DFT results

1. N solute at the Σ5(210)[001] STGB in bcc Mo, 0.89 nm² per solute atom: r2SCAN (remark: only its sign was checked against measurements) Rice-Wang strengthening energy per solute atom (positive = strengthening, negative = embrittling), solute in its most stable site on either fracture surface -0.89 eV, ΔW_sep per unit area with the solute on its preferred fracture surface, at the most stable site -0.16 J/m^2
2. H interstitial in 2:3:1 (In:Ga:Zn) amorphous In-Ga-Zn oxide, charge state q = +1, hydroxyl with r(O–In) = 2.18, 2.35, 2.36 Å and r(H···O) = 2.1 Å to the next O: r2SCAN (remark: a learned potential made the glass; this method's wavenumbers just missed their lab check) harmonic O–H stretch wavenumber 3586 cm^-1, O–H distance 0.974 Å, net atomic charge of H from Bader analysis 0.59 e
3. SiH2I2 adsorbed on freestanding monolayer h-BN, not dissociated, surface concentration 0.74E14 cm-2: r2SCAN+rVV10 Bader charge on the adsorbate (net, positive for electron loss) 0.02 e, VL shift upon adsorption -0.01 eV
4. amorphous Al2O3 with 7.2 OH per nm², reaction O-H* + Hf(NMe2)4 → O-Hf(NMe2)3* + HNMe2 (Hf(NMe2)4 = tetrakis(dimethylamido)hafnium) at a full inhibitor layer of (dimethylamino)trimethylsilane (bound by SiMe3(NMe2) + H* → SiC3H9* + C2H7N; 2.7 per nm²), less one molecule per cell,, 1.11 nm² cell, gas at 10 Pa: transition-state theory on rev-vdW-DF2//r2SCAN+rVV10 (remark: not checked against measurements; one patch of a glass that a learned potential made; the slab has a lower form; with estimated vibrations) E_a(from adsorbed state, 250 °C) in the Arrhenius rate law 0.42 eV, log10 of the rate constant from the adsorbed state in s⁻¹ at 250 °C 4.6, log10 of the backward rate constant (s⁻¹) at 250 °C 6.6, log10 γ (γ = reaction probability per collision) at 250 °C -6.9